Calculated properties

hybrid DFT (HSE06) run on Si dangling bond (backed by three Si) near the interface of HfO2/nitrided SiO2 on Si(001), 1.1 Å below the upper SiO2/Si(001) interface (interface 1), in the Si (remark: one site in one model; this method failed its lab check) finished: effective correlation energy U_eff at charge state 0 = 0.32 eV